Calculated properties

Q: What does ωB97X-D3(BJ) give for gaseous BMe2(NHMe) (name: dimethyl(methylamino)borane)?
A: The zero-point energy correction is 3.641 eV.

Q: What does r2SCAN+rVV10 give for the (10-10) 180° domain wall in wurtzite Al0.741Mg0.130Hf0.130N (zigzag IDB*, single disorder realization, 216 sites) (remark: not checked against measurements)?
A: The domain wall energy is 175 mJ/m² and the mean areal energy barrier for flat-wall motion over one step is 345 mJ/m².

Q: What does r2SCAN meta-GGA give for a substitutional Mn impurity at the Si site in beta-Si3N4 (ground-state configuration in each charge state) (remark: the supercell may bias an open shell's anisotropy; not checked against measurements)?
A: The dE_f/dε_∥ ((001) biaxial strain, tension positive, charge state -2, E_F = E_VBM) is -254 meV/%, the strain derivative of the defect formation energy for uniaxial stress along [100] (tensile strain positive), charge state -2, E_F at the VBM, minimum over defect orientations is -111 meV/% and the strain coefficient of the formation energy (tension positive) for uniaxial loading along [100] with free lateral relaxation, most positive over orientations, charge -2, Fermi level at E_V is -26 meV/%.

Task: estimate the transition-state theory on r2SCAN+rVV10 result for the reaction RuCp2 → C10H9Ru* + H* (by C-H scission, and then H2O leaves to the gas, taking the surface's OH with it; RuCp2 = bis(cyclopentadienyl)ruthenium) on Cu2O(100) with 5.6×10¹⁴ cm⁻² bridging OH (copper native oxide model) (in-plane cell area 1.43 nm², pressure of the gas 10 Pa) (remark: this method missed its lab check on sticking probabilities; a lower path may exist).
Answer: Arrhenius activation energy referenced to the adsorbed state at 250 °C 1.39 eV, lg(A/s⁻¹) for the forward reaction of the adsorbed reactant, T = 250 °C 12.8, log10 of the rate constant from the adsorbed state in s⁻¹ at 250 °C -0.6, log10 of the back-reaction rate constant in s⁻¹ at 250 °C 10.1 and log10 γ (γ = reaction probability per collision) at 250 °C -9.3

Q: What does PBE0-D3(BJ) on r2SCAN+rVV10 geometries give for the reaction Si-Si + H2 → Si-H + H-Si of one molecule with one Si-Si bond in hydrogenated amorphous silicon carbide (SiC:H) with 42% H (modelled as Si40C44H60) (lowest found in a search over such bonds) (remark: the same calculation in r2SCAN+rVV10 missed its lab check on reaction energies; the glass is a bond-switching model)?
A: The reaction energy ΔE referenced to the isolated molecule and the bare glass, negative if favorable is -0.82 eV.

Q: What does transition-state theory on HSE06-D3(BJ)//r2SCAN+rVV10 give for the reaction O-H* + Ru(EtCp)2 → O-Ru(EtCp)* + EtCpH (Ru(EtCp)2 = bis(ethylcyclopentadienyl)ruthenium) at a full inhibitor layer of acetic acid (bound by AcOH + OH* → C2H3O2* + H2O; 5.7 per nm²), less one molecule per cell, on native cobalt oxide, modelled as wurtzite CoO(0001) with 5.7 bridging OH/nm² (in-plane cell area 1.40 nm², pressure of the gas 10 Pa) (remark: not checked against measurements; from a constrained structure, not a true saddle; with estimated vibrations)?
A: The log10 of the rate constant from the adsorbed state in s⁻¹ at 250 °C is -25.2.

Q: What does RPBE ΔSCF on r2SCAN+rVV10 geometries give for a Cl atom (in C2H6ClSi; bonded to Si, and to Ni of the surface) of reacted SiMe2Cl2 (split into C2H6ClSi (on Ni and Si) and Cl (on Si)) on bare (010) surface of NiSi (space group Pnma, b < a and b < c) (coverage 0.89 × 10¹⁴ cm⁻²) (remark: its lab check passed, but had no case like this; the thin slab distorts; the surface is metastable, as it has a lower form; other products may be lower)?
A: The E_B(Cl 2p3/2) (E_F = 0, calibrated to one experimental line) is 199.41 eV.

Q: What does r2SCAN-D4//ωB97X-D3(BJ) give for gaseous IrF5 (name: iridium pentafluoride) (remark: the singlet is spin-contaminated, so the true gap is probably about twice this)?
A: The electronic energy difference (singlet minus triplet) is 0.24 eV.

Q: What does HISS give for interstitial H near SiO2 on Si-strained Si0.5Ge0.5(001) (distance to interface 1 = 0.4 Å, in a-SiO2, CN(Si) = 1 at q = +1, CN(Si) = 1 at q = -1) (remark: one site in one model; shallow levels aren't counted; includes a wider rearrangement of the stack)?
A: The equilibrium charge state with E_F = E_VBM of Si0.5Ge0.5 is 1 e and the thermodynamically stable charge state at E_F = E_CBM in Si0.5Ge0.5 is -1 e.

Q: What does r2SCAN + T-matrix and Boltzmann transport give for a substitutional Na impurity at the Zn site in ZnO (defects of charge -1 at 1×10²⁰ cm⁻³, no scattering by free electrons or holes, mean over crystal directions) (remark: this method missed its lab check on dopants that give free carriers; the defect's scattering is probably a little low)?
A: The κ_L (300 K, boundary MFP 20 nm) is 10.0 W/mK, the κ_L (300 K, boundary MFP 100 nm) is 19.0 W/mK and the κ_L (300 K, boundary MFP 1000 nm) is 30.0 W/mK.

Q: What does LAK on r2SCAN geometries give for Br-doped β-Ga2O3 (C2/m, 5.56% of O sites substituted, 3.2×10²¹ cm⁻³) (periodic array of neutral dopants, site beside 3 Ga (1 of them tetrahedral), at the undoped r2SCAN lattice, no spin-orbit coupling) (remark: the same calculation in HSE06 missed its lab check; forms that distort the whole host were lower)?
A: The a-axis optical mass m*_opt (undoped host, rigid bands, same electron concentration) is 0.614 m_0, the m_opt,b of the pristine host under rigid-band electron doping to the same carrier concentration is 0.578 m_0 and the m*_opt ⊥ ab (rigid-band model of the undoped host at the same electron density) is 0.570 m_0.

Task: estimate the r2SCAN meta-GGA result for the polar Pca2₁ phase of HfO2 with 6.25 cat.% Gd and 6.25 cat.% Ta (zero external stress, one Hf28Gd2Ta2O64 SQS supercell, one domain, index 1 for the long axis and 3 for the polar axis, pointing along P relative to fluorite) (remark: not checked against measurements).
Answer: stiffness coefficient C44 93 GPa, stiffness coefficient C55 88 GPa and stiffness coefficient C66 130 GPa